Calculated properties

Within r2SCAN+rVV10, cubic Al₃Ni in Pm3̄m, No. 221 is found to have a DOS within ~0.2 eV of EF of 0.474 states/eV per atom and a Fermi-surface average of vF of 7.037 10⁵ m/s. Within DFT (r2SCAN), the (112̄0) surface plane of rhombohedral TiWCP in R3m, No. 160 (9.4 Å film) is found to have a DOS within ~0.2 eV of EF of 0.465 states/eV per atom. Within DFT-PBE, the (110) surface plane of tetragonal CoAu in P4/mmm, No. 123 (5.9 Å film) is found to have a DOS within ~0.2 eV of EF of 1.324 states/eV per atom, a spin polarization P close to the Fermi level of -75.57 % and a highest spin magnetic moment among all atomic sites of 1.966 Bohr magnetons. γ-TiCu was studied in rev-vdW-DF2, where its DOS within ~0.2 eV of EF equals 0.616 states/eV per atom and its Fermi-surface average of vF equals 3.887 10⁵ m/s. Within DFT-PBEsol, orthorhombic Ta₂NbC₃ in Immm, No. 71 is found to have a DOS within ~0.2 eV of EF of 0.314 states/eV per atom. Within DFT (LDA), the (0001) surface plane of trigonal Ag₂In₃ in P3̄m1, No. 164 (11.7 Å film) is found to have a DOS within ~0.2 eV of EF of 0.404 states/eV per atom. The (11-20) surface of Li2Ag in R3m (5.9 Å film) was studied in DFT-PBEsol, where its DOS within ~0.2 eV of EF equals 0.337 states/eV per atom. Within DFT-PBEsol, the (100) surface of CoNiSi4 in C2/m (18.5 Å film) is found to have a DOS within ~0.2 eV of EF of 0.195 states/eV per atom. Within DFT (LDA), Zr2TiN3 in P-3m1 is found to have a DOS within ~0.2 eV of EF of 0.340 states/eV per atom. Within DFT (LDA), a film, in (100) orientation, of NbWGe₂Si₂ (about 12 Å thick (on the ordered crystal's own axes)) is found to have a DOS within ~0.2 eV of EF of 0.573 states/eV per atom. The (110) surface plane of orthorhombic PtNiGeSi in Pmm2, No. 25 (7.1 Å film) was studied in DFT-PBE (remark: doubtful), where its DOS within ~0.2 eV of EF equals 0.303 states/eV per atom. Within DFT (r2SCAN), tetragonal NiZnAl₄ in I422, No. 97 is found to have a DOS within ~0.2 eV of EF of 0.330 states/eV per atom. Within PBE+D3(BJ), an ultrathin sheet of monoclinic CuBr₂ in C2/m, No. 12 (4 layers) is found to have a DOS within ~0.2 eV of EF of 0.688 states/eV per atom. Within DFT-PBEsol, an ultrathin sheet of trigonal RhAsI in P3m1, No. 156 (3 layers) is found to have a DOS within ~0.2 eV of EF of 0.568 states/eV per atom. Within AM05, the (110) surface plane of tetragonal RuNiSi₂ in P4/mmm, No. 123 (4.1 Å film) is found to have a DOS within ~0.2 eV of EF of 0.443 states/eV per atom. Within DFT-PBEsol, the (0001) surface of hcp Ag in P63/mmc (4.7 Å film) is found to have a DOS within ~0.2 eV of EF of 0.292 states/eV per atom.